Computed values

ordered In0.4Ga0.6P0.8Sb0.2 (space group Cm), -1.2% strain applied along the [010] axis by DFT (PBEsol) → effective mass of electrons 0.06 m_e
C26H26Br2N2S3 (space group P-1) by rVV10 (remark: doubtful) → hole conductivity effective mass (directional harmonic mean) 8.742 m_e
CuTlSeS (space group P-4) by PET-MAD-S 1.6 (machine-learned potential) → formation energy -0.33 eV atom⁻¹
GeBi2Sb2Te7 (space group P-3m1) by TASK → hole conductivity effective mass (directional harmonic mean) 0.112 m_e
ordered In0.875Ga0.125P0.625Sb0.375 (space group R3m), (0001) biaxial strain, ε = +1.5% by HSEsol → ΔE vs. the undeformed cell 5.020 meV per atom, mean biaxial stress (tension positive) 1.904 GPa
VMo2 (space group P21/m) by r2SCAN meta-GGA → mean density of states in a window of roughly ±0.2 eV centred on EF 0.598 states/eV per atom, relative energy E_rel (reference: I4/mmm structure) 37.85 meV per atom
MoV2Ge (space group Ama2) by r2SCAN meta-GGA → theoretical band gap Eg 0.00 eV
RbLi2BrCl2 (space group Immm), -0.8% uniaxial strain along [010] by DFT-LDA (remark: doubtful) → hole conductivity effective mass (directional harmonic mean) 0.995 m_e
SrLu2HfO6 (space group R-3), (0001) biaxial strain, ε = -2% by HSE06 hybrid DFT → out-of-plane strain normal to (0001) 1.206 %
MnFe3N4 (space group P-43m) by PET-OMat-S (machine-learned potential) → formation energy -0.27 eV atom⁻¹
Cr2NiSn3 (space group Cmmm) by HSE06 hybrid DFT (remark: doubtful) → spin polarization P close to the Fermi level 3.36 %
PdAg2Se (space group Cmcm) by DFT (PBEsol) → frequency of the lowest Γ-point optical mode (negative values denote imaginary frequencies) -44.00 cm^-1